Formula & System & Method & Remark & Intrinsic-atomic-orbital (IAO) charge of O (ground state) [e] \\
\hline
Al$_2$O$_3$/GaN(0001) stack & O atom (bonded to 3 Al at 1.73 to 1.89 Å; 2.2 Å from the defect's centre; 3.0 Å into the amorphous Al2O3 from the interface at the Ga face (0001) of GaN) at an O vacancy (charge 0; 3.6 Å into the amorphous Al2O3 from the interface at the Ga face (0001) of GaN) in a stack & HSE & one small model of the interface; the glass has partly ordered & -0.91 \\